Calculated properties

| crystal | symmetry | case | method | remark | result |
|---|---|---|---|---|---|
| Pb8SeTe7 | C2/m, #12 | uniaxial [010] strain of -1.6% | GGA-PBE | - | calculated smallest direct gap 0.751 eV |
| 2H-I2Pb | P-3m1, #164 | biaxial ε_∥ = -0.75%, (0001) plane | PBE+D3(BJ) | - | strain normal to the (0001) plane 0.751 % |
| InSc3N4 | P4/mmm | - | GGA-PBE | - | volume 12 Å³ per atom |
| MgZn4O5 | R3m | - | revPBE+D3(BJ) | - | energy of formation -1.6 eV per atom |
| O6SnSr2Ti | P4/mmm, #123 | at 6 GPa | rigid-ion Morse (force field) | without LO-TO splitting | top optical phonon 837 cm⁻¹ |
| NbTe5V | Amm2, #38 | - | PET-OMat-S (machine-learned potential) | without LO-TO splitting | top optical phonon 231 cm⁻¹ |
| I3Sb | P63, #173 | uniaxial [11-20] strain of -2.4% | GLLB-SC | - | mean electron mass 0.49 electron masses |
| Sb2SSeI2 | Pmn21 | - | PBE+D3(BJ) | - | volume 30 Å³ per atom |